Formula  Symmetry  Theory  Remark  Formation enthalpy [eV atom⁻¹]
TiZrSi4  F222  DFT-PBEsol  -  -0.63
ZrTi2SnO8  Imm2  SevenNet-0 (machine-learned potential)  -  -2.76
Hf₂TiCN₂  #156  TPSS  doubtful: it includes the strain energy of another functional's geometry  -1.60
barium lead tin oxide (BaPbSn₂O₆)  #25  SevenNet-l3i5 (machine-learned potential)  -  -1.77
W₄PI  #99  rev-vdW-DF2  -  0.20
MnZn₃ intermetallic  #187  DFT (LDA)  not the ground state; doubtful  0.06
LiAgSnNi₃O₈  #160  DFT-PBEsol  -  -1.07
Ge2Bi2S2Te3  Cm  PET-OMat-S (machine-learned potential)  -  -0.12
manganese gallium aluminum oxide (MnGaAlO₄)  #74  PBE+U  -  -2.53
K₃SI  #146  PBE+D3(BJ)  -  -1.33
GeSi₃O₈  #12  MACE-MPA-0 (machine-learned potential)  -  -2.52
palladium titanium germanide (PdTiGe₂)  #25  DFT-PBE  doubtful: it includes the strain energy of another functional's geometry  -0.37